alpha-V₂O₅, (010) surface plane, 17.3-Å-thick slab; PBEsol; CBM depth below vacuum: 5.66 eV; vs experiment: V2O5 (Pmmn): electron affinity = 6.46 eV
RuP (Pnma); r2SCAN (remark: doubtful: it includes the strain energy of another functional's geometry); formation energy per atom: -0.61 eV/atom
Al₂NP (P3m1), (112̄0) surface plane, 6.9-Å-thick slab; PET-OMAD-S+D3(BJ) (machine-learned potential); E_surf: 0.84 J/m2
Hg₃Zn₂SeTe₄ (R3m); Stillinger-Weber (force field); mean atomic volume: 30.2 Å^3/atom
TiGeCSi (P3m1), (112̄0) surface plane, 5.4-Å-thick slab; PBE (remark: doubtful: it includes the strain energy of another functional's geometry); E_surf: 1.10 J/m2
CoNi (P6̄m2), (112̄0) surface plane, 4.9-Å-thick slab; PBEsol; magnetization M: 1.30 μ_B/atom
ZrO2 (P42/nmc), (100) surface, 7.2 Å film; PW91; CBM depth below vacuum: 2.40 eV; vs experiment: ZrO2 (phase not stated): electron affinity = 2.07 eV
ZnSe, (110) surface plane, 16.2-Å-thick slab; LDA+U (remark: doubtful: it includes the strain energy of another functional's geometry); E_surf: 0.53 J/m2; vs experiment: surface energy = 0.6 J/m² ((110) face, fracture energy, fracture experiments)
TiVO₄ (Pc); SevenNet-l3i5 (machine-learned potential); B0: 189 GPa
rutile TiO₂, (110) surface plane, 9.7-Å-thick slab; HSE03; theoretical band gap: 2.64 eV; vs experiment: bulk TiO2 (rutile, P42/mnm): band gap = 3.05 eV (crystalline)
Pt, neutral H in an interstitial position (Hᵢ), periodic cell with 27 atoms; PBE (remark: doubtful); density of electronic states g(E) within roughly 0.4 eV on either side of the Fermi level: 1.412 states/eV per atom
HfZrSe₃Te (Pm), free-standing 2D crystal, 3 monolayers; PBE+D3(BJ); theoretical band gap: 0.00 eV
Hf₃Zr₃C₂N₄ (Amm2); PBE; theoretical band gap: 0.00 eV
CdI2-type GeI₂ (P3̄m1), free-standing 2D crystal, 4 monolayers; PBE; VBM depth below vacuum: 5.78 eV
InGa₂AlSb₄ (Pmm2), Te incorporated on the Sb sublattice (Te_Sb) (next to 2 Ga and 2 In), 1-in-16 replacement; PBEsol (remark: doubtful); ΔE_sub: 0.15 eV
InAl₃N₃P (Cm), neutral antisite In on the Al sublattice (In_Al) (site 1 of 3), periodic cell with 24 atoms; PBEsol; average outward displacement of the defect's nearest neighbors: 0.120 Å; maximum host-atom displacement Δr_max: 0.260 Å